[HISS] monoclinic hafnium oxide in P2₁/c, C at the O position, O sublattice position coordinated by 4 Hf atoms, mean separation 2.20 Å, total spin magnetization 1 μB (charge state +1), 0 μB (charge state 0), metastable state of the +1 defect (remark: one charge is never the lowest (negative U); the host also self-traps holes; such barriers missed their lab check, and real ones can be far lower): height of the crossing point above the initial-state minimum in the configuration coordinate diagram, hole capture at q = 0 = 1.02 eV, Marcus barrier for valence-band hole capture by the 0 charge state = 0.94 eV
[HSE] diamond cubic Si in Fd-3m, Te on Si's site next to a vacancy of Si, net spin 1 μB at charge -1 and 0 μB at charge -2 (remark: it has rearranged away from the named sites; one vibration describes it poorly; such barriers missed their lab check, and real ones can be far lower): classical barrier for electron capture at charge state -1 (configuration-coordinate diagram) = 0.07 eV, Marcus-theory energy barrier to electron capture, initial charge -1 = 0.04 eV